Relaxed structures from a DFT study of N on O's site next to a vacancy of Y in Y2O3 (Ia-3); on the Y site with 6 O at a mean 2.28 Å

They can include metastable forms, forms that only their symmetry keeps from distorting, and reference structures, such as a clean host or a free molecule. Many lattices were held, and may come from another functional. Learned potentials proposed many of the starting structures, and made any amorphous part.

A supercell with the defect (1 N, 95 O and 63 Y atoms, charge +1, net moment 1 μB), relaxed in HSE06:
159
Lattice="0 -10.6089 -10.6089 -10.6089 10.6089 0 10.6089 0 -10.6089" pbc="T T T"
O 6.797 -6.676 -20.173
O 9.553 -9.097 -19.838
O 1.376 -1.044 -19.718
Y 7.611 -5.3 -18.562
Y -2.321 0.009 -18.567
Y 5.284 -2.664 -18.186
Y -0.018 2.69 -18.233
O 1.402 1.078 -17.459
O 9.233 -6.335 -17.403
O 3.919 -4.279 -17.402
O 6.365 -6.804 -17.301
O 1.025 -3.809 -17.34
O -1.057 -1.489 -17.206
O 6.801 -3.924 -16.957
O 3.839 -1.389 -16.977
O -1.46 1.373 -16.951
Y 0.182 0.025 -16.075
Y -2.695 -2.468 -16.024
Y 7.97 -7.609 -15.908
Y -0.002 -5.261 -15.899
Y 5.301 -5.302 -15.916
Y 2.583 -3.032 -15.864
Y 5.29 -0.019 -15.905
Y 2.675 2.341 -15.92
O -1.671 -4.047 -15.004
O 1.601 -1.233 -15.017
O 3.861 -6.729 -14.883
O 9.126 -3.92 -14.863
O -3.777 1.353 -14.844
O 1.552 -4.538 -14.629
O 1.015 1.502 -14.581
O 4.3 -3.817 -14.521
O -4.026 -1.507 -14.51
O 6.346 -1.478 -14.515
O -1.036 3.823 -14.535
O 3.956 -9.603 -14.44
O 6.701 -6.363 -14.428
O 3.901 1.063 -14.405
Y 5.298 -7.95 -13.633
Y -2.314 -5.287 -13.359
Y 2.294 -0.014 -13.366
Y 3.003 -5.32 -13.296
Y 7.606 0.011 -13.259
Y -2.305 5.308 -13.264
Y -3.101 0.057 -13.132
Y 0.014 -7.928 -12.92
Y -5.273 -2.658 -12.908
Y 5.29 -2.662 -12.913
Y 0 2.652 -12.934
N -0.49 -2.21 -12.34
O -1.392 1.005 -12.17
O 1.403 -6.354 -12.067
O 6.686 -4.258 -12.107
O -3.831 -4.212 -12.078
O -6.671 -1.051 -12.112
O 3.809 -1.079 -12.1
O 1.389 4.235 -12.119
O 4.284 -6.84 -11.985
O 0.755 -1.799 -11.966
O -4.267 1.47 -11.979
O 6.34 1.499 -11.987
O 4.265 3.822 -11.993
O -1.046 6.792 -11.989
O -0.75 -3.471 -11.912
O -1.467 -6.574 -11.656
O 1.454 1.296 -11.679
O -1.49 3.903 -11.66
O 1.496 -9.229 -11.647
O 3.821 -3.943 -11.633
O -3.857 -1.357 -11.597
O 6.763 -1.368 -11.648
Y 0.002 -10.594 -10.607
Y 2.668 -7.615 -10.611
Y -5.291 -5.311 -10.608
Y 0.076 -5.314 -10.582
Y 5.306 -5.318 -10.627
Y 2.672 -2.367 -10.583
Y -7.96 -2.31 -10.617
Y -5.347 -0.002 -10.569
Y -0.075 0.016 -10.579
Y 5.283 0.01 -10.624
Y -2.667 2.324 -10.589
Y 7.962 2.336 -10.62
Y 2.646 2.978 -10.623
Y 0 5.298 -10.617
Y -2.661 7.615 -10.614
Y -2.694 -2.944 -10.54
O 3.804 1.374 -9.564
O -3.816 3.909 -9.571
O 1.481 6.685 -9.591
O 1.514 -3.928 -9.516
O -1.52 -1.362 -9.502
O -6.801 1.376 -9.545
O -1.499 9.241 -9.541
O 4.235 -1.507 -9.25
O -1.06 1.488 -9.256
O 1.044 3.798 -9.26
O -4.267 6.783 -9.256
O 1.043 -6.773 -9.229
O -1.377 -4.247 -9.156
O -4.26 -3.803 -9.223
O -6.356 -1.503 -9.231
O 1.365 -1.047 -9.18
O 6.681 1.048 -9.138
O -3.935 1.051 -9.11
O -6.683 4.258 -9.114
O 3.925 4.253 -9.146
O -1.386 6.35 -9.131
Y -0.004 -2.646 -8.287
Y -5.314 2.652 -8.29
Y 5.305 2.655 -8.31
Y 0.002 7.945 -8.317
Y -7.585 -0.027 -7.956
Y 2.992 -0.004 -7.963
Y -2.995 5.275 -7.985
Y 2.302 5.299 -7.956
Y 2.319 -5.306 -7.932
Y -2.328 0.009 -7.914
Y 0.011 2.66 -7.61
Y -5.333 7.941 -7.65
O -3.927 -1.043 -6.773
O 1.386 1.017 -6.799
O -1.395 4.222 -6.838
O -6.694 6.348 -6.783
O -3.94 9.531 -6.831
O 1.045 -3.804 -6.672
O -1.044 -1.49 -6.665
O -6.355 1.494 -6.67
O 4.288 1.461 -6.69
O -4.27 3.814 -6.683
O 3.826 -1.384 -6.35
O 1.496 3.89 -6.401
O -3.866 6.666 -6.427
O -1.482 1.377 -6.344
O -9.121 3.929 -6.348
Y 0.004 -5.29 -5.293
Y -2.656 -2.303 -5.288
Y 0.003 0.005 -5.292
Y 2.658 2.304 -5.319
Y -2.641 2.997 -5.317
Y -5.311 5.296 -5.315
Y -7.955 7.62 -5.294
Y -5.277 10.6 -5.327
O 1.491 -1.377 -4.252
O -3.826 1.385 -4.258
O -6.791 3.94 -4.263
O 1.066 1.501 -3.92
O -1.059 3.79 -3.926
O -6.31 6.821 -3.927
O -1.381 -1.038 -3.797
O -3.927 4.271 -3.802
O -9.213 6.356 -3.804
Y 0 -2.645 -2.992
Y -5.299 2.655 -2.997
Y 2.312 0.005 -2.655
Y -7.599 5.312 -2.646
O -1.381 1.088 -1.487
O -9.564 9.129 -1.373
O -6.751 6.693 -1.056
